We ran SOGGA on a neutral vacancy on the In sublattice in La$_3$Pt$_2$NiIn$_3$ [P31m, No. 157] (27-atom supercell) (remark: doubtful: the average over energy may be far from the value at the Fermi level itself, and can even change the other way) and found that its mean density of states in a window of roughly ±0.4 eV centred on E$_F$ is 0.702 states/eV per atom.